1. ScMgIr2Ga2 in P-3m1: DFT (r2SCAN) nearest neighbours (Ir–Ga) 2.53 Å, nearest neighbours (Mg–Ir) 2.76 Å, nearest neighbours (Sc–Ga) 2.86 Å
2. K₃PtO₂ in Pnnm: DFT (r2SCAN) nearest neighbours (Pt–O) 1.94 Å, nearest neighbours (K–O) 2.57 Å
3. Pu₂BrCl₄ in R-3m: r2SCAN+U nearest neighbours (Pu–Br) 2.91 Å, nearest neighbours (Pu–Cl) 2.91 Å
4. Ba₂Tb₂Co₄O₁₁ in P2: r2SCAN+U nearest neighbours (Co–O) 1.83 Å, nearest neighbours (Tb–O) 2.44 Å, nearest neighbours (Ba–O) 2.72 Å
5. La4Co3In16 in P4/mmm: DFT (r2SCAN) nearest neighbours (Co–In) 2.57 Å, nearest neighbours (In–In) 2.84 Å, nearest neighbours (La–In) 3.31 Å
6. Mg7Ga5Sn in Imm2: DFT (r2SCAN) nearest neighbours (Ga–Ga) 2.72 Å, nearest neighbours (Mg–Ga) 2.78 Å, nearest neighbours (Mg–Mg) 2.98 Å, nearest neighbours (Mg–Sn) 3.05 Å
7. La₅Ni₂Ge in I4/mcm: DFT (r2SCAN) nearest neighbours (Ni–Ni) 2.77 Å, nearest neighbours (La–Ni) 2.96 Å, nearest neighbours (La–Ge) 3.32 Å
8. CrNi₃Pd₁₂ in P4/mmm: DFT (r2SCAN) nearest neighbours (Ni–Pd) 2.70 Å, nearest neighbours (Pd–Pd) 2.70 Å, nearest neighbours (Cr–Pd) 2.72 Å
9. Pd8SnTe2 in C2/m: DFT (r2SCAN) nearest neighbours (Pd–Te) 2.61 Å, nearest neighbours (Pd–Sn) 2.73 Å
10. YbNi₂Ge in P6₃/mmc: DFT (r2SCAN) nearest neighbours (Ni–Ge) 2.38 Å, nearest neighbours (Yb–Ni) 2.79 Å
11. La₂OSe₂ in P2₁/c: DFT (r2SCAN) nearest neighbours (La–O) 2.41 Å, nearest neighbours (La–Se) 2.99 Å
12. AgSe₃I in Pmna: r2SCAN+rVV10 nearest neighbours (Se–Se) 2.36 Å, nearest neighbours (Ag–Se) 2.66 Å, nearest neighbours (Ag–I) 2.83 Å
13. YbPtGe₂ in Immm: DFT (r2SCAN) nearest neighbours (Ge–Ge) 2.42 Å, nearest neighbours (Pt–Ge) 2.49 Å, nearest neighbours (Yb–Ge) 2.99 Å, nearest neighbours (Yb–Pt) 3.21 Å
14. ScNi₄Cu₈ in I4/mmm: DFT (r2SCAN) nearest neighbours (Ni–Ni) 2.36 Å, nearest neighbours (Ni–Cu) 2.37 Å, nearest neighbours (Cu–Cu) 2.46 Å, nearest neighbours (Sc–Cu) 2.85 Å
15. Ba3MgRe2N6 in P-3m1: DFT (r2SCAN) nearest neighbours (Re–N) 1.78 Å, nearest neighbours (Mg–N) 2.28 Å, nearest neighbours (Ba–N) 2.81 Å
16. AgPtSbO₆ in P-31c: DFT (r2SCAN) nearest neighbours (Pt–O) 1.98 Å, nearest neighbours (Sb–O) 2.00 Å, nearest neighbours (Ag–O) 2.26 Å